Compound, System, Method, Remark, ¹¹⁵In nuclear quadrupole coupling constant (C_Q) [MHz]
amorphous InGaZnO4 (cooled at 270 K/ps), "In atom (bonded to 6 O; 3.48 Å from the defect) at an O vacancy (charge 0; the missing O was bonded to 2 In and 1 Ga; nearest metals Ga at 1.6 Å, In at 1.7 Å, In at 2.5 Å, In at 3.5 Å and In at 3.5 Å)", LAK on r²SCAN geometries, "such values missed their lab check, which had only other elements; a learned potential made the glass", -205